Simulation summary

Within DFT (PBEsol), TiNiSi-type MnCoSi (+3% biaxial (001) strain at constant perpendicular cell length) is found to have a total magnetic moment per atom of 1.2 Bohr magnetons per atom.

Mn6CN2 [P-31m] (at 15 GPa) was studied in hybrid DFT (HSE06), where its total magnetic moment per atom equals 2.1 Bohr magnetons per atom.

In experiments on unstrained Mn4N (Pm-3m), the saturation moment per atom is 0.2 μB. Within MS1, Mn4N (manganese nitride) [Pm-3m] ((110)-plane biaxial strain: -1.5%) (remark: doubtful) is found to have a total magnetic moment per atom of 0.3 Bohr magnetons per atom.

intermetallic MnFe3PtNi3 [Imm2] was studied in DFT (PBEsol), where its total magnetic moment per atom equals 1.5 Bohr magnetons per atom.